At the DFT (r2SCAN) level, an O atom (bonded to 1 Ga and 2 Zn; 3.00 Å from the defect) at interstitial H (charge -1; as H on metal; nearest metals Ga at 1.6 Å, Zn at 2.0 Å, Ga at 2.8 Å, In at 3.0 Å and Ga at 3.3 Å) in amorphous InGaZnO4 (remark: not checked against measurements; a learned potential made the glass; usually not the lowest form at this charge; includes a lasting rearrangement of the glass; without the cell's charged background, about 0.2 eV higher per unit of positive charge; with the core hole its sign may differ) shows an initial-state O 1s binding-energy shift (relative to its element's mean in the defect-free film) of -0.26 eV and an initial-state O 1s binding-energy shift (relative to the same atom without the defect) of 0.12 eV.